{"compound": "the gas-phase oxidative addition Ru(CO)4 + HF → RuHF(CO)4", "method": "PBE0-D3(BJ)//ωB97X-D3(BJ)", "remark": "the same calculation in ωB97M-V missed its lab check on transition metals' reaction enthalpies", "Δ_rH(298 K) [kJ/mol]": -48.4}
{"compound": "gas-phase ligand exchange Ni(tmeda)Cl2 + SiH2I2 → Ni(tmeda)ClI + SiH2ClI", "system": "tmeda: tetramethylethylenediamine", "method": "PW6B95-D3(BJ)//ωB97X-D3(BJ)", "remark": "not checked against measurements", "Δ_rH(298 K) [kJ/mol]": -29.8}
{"compound": "the gas-phase ligand exchange Cu(P(CH3)3)(acac) + SiH3N(CH3)2 → Cu(N(CH3)2)(P(CH3)3) + SiH3OC(CH3)(CHC(CH3)(O))", "system": "acac: acetylacetonate", "method": "r2SCAN-D4//ωB97X-D3(BJ)", "remark": "not checked against measurements", "Δ_rH(298 K) [kJ/mol]": 121.8}
{"compound": "gas-phase abstraction Sc(MeCp)3 + CH3 → Sc(cyclo[C(CH2)CHCHCHCH])(MeCp)2 + CH4", "method": "PW6B95-D3(BJ)//ωB97X-D3(BJ)", "remark": "the same calculation in ωB97M-V missed its lab check on transition metals' reaction enthalpies", "Δ_rH(298 K) [kJ/mol]": -93.1}
{"compound": "protonolysis reaction BCl3(g) + CH3C(O)OH(g) → BCl2OC(CH3)(O)(g) + HCl(g)", "method": "CCSD(T)//ωB97X-D3(BJ)", "Δ_rH(298 K) [kJ/mol]": -20.4}
{"compound": "gas-phase Hhfac-elimination reaction Ir(hfac)(CO)2 + HI → IrI(CO)2 + Hhfac", "system": "Hhfac: hexafluoroacetylacetone (enol), hfac: hexafluoroacetylacetonate", "method": "PW6B95-D3(BJ)//ωB97X-D3(BJ)", "remark": "the same calculation in ωB97M-V missed its lab check on transition metals' reaction enthalpies", "Δ_rH(298 K) [kJ/mol]": 62.3}
{"compound": "protonolysis reaction WOCl4(g) + CH3SH(g) → WO(CH3S)Cl3(g) + HCl(g)", "method": "PBE0-D3(BJ)//ωB97X-D3(BJ)", "remark": "the same calculation in ωB97M-V missed its lab check on transition metals' reaction enthalpies", "Δ_rH(298 K) [kJ/mol]": 5.1}
{"compound": "the gas-phase protolysis TiF4 + PH3 → Ti(PH2)F3 + HF", "method": "CCSD(T)//ωB97X-D3(BJ)", "remark": "the same calculation in ωB97M-V missed its lab check on transition metals' reaction enthalpies", "Δ_rH(298 K) [kJ/mol]": 142.0}
{"compound": "the gas-phase abstraction Sc(acac)3 + OH → Sc(CH3C(O)CHC(CH2)O)(acac)2 + H2O", "system": "acac: acetylacetonate", "method": "ωB97M-V//ωB97X-D3(BJ)", "remark": "this method missed its lab check on transition metals' reaction enthalpies", "Δ_rH(298 K) [kJ/mol]": -95.0, "Gibbs free energy of the products relative to the reactants at 100 °C and 1 bar [kJ/mol]": -101.9, "Gibbs free energy of the products relative to the reactants at 200 °C and 1 bar [kJ/mol]": -104.0, "Gibbs free energy of the products relative to the reactants at 300 °C and 1 bar [kJ/mol]": -106.2, "Gibbs free energy of the products relative to the reactants at 400 °C and 1 bar [kJ/mol]": -108.4}
{"compound": "gas-phase reaction CH2CCHNCH2 → CH2CCH + CH2N", "method": "optB88-vdW//PBE0-D3(BJ)", "remark": "not checked against measurements", "Δ_rH(298 K) [kJ/mol]": 267.8}
{"compound": "the gas-phase ligand exchange PtF6 + BCl3 → PtClF5 + BCl2F", "method": "r2SCAN-D4//ωB97X-D3(BJ)", "remark": "not checked against measurements; strong spin-orbit coupling is left out", "Δ_rH(298 K) [kJ/mol]": -132.2}
{"compound": "gas-phase protolysis MoH2(EtCp)2 + HCOOH → MoH2(EtCp)(HCOO) + EtCpH", "system": "EtCpH: 1-ethylcyclopentadiene", "method": "r2SCAN-D4//ωB97X-D3(BJ)", "remark": "the same calculation in ωB97M-V missed its lab check on transition metals' reaction enthalpies", "Δ_rH(298 K) [kJ/mol]": 136.1}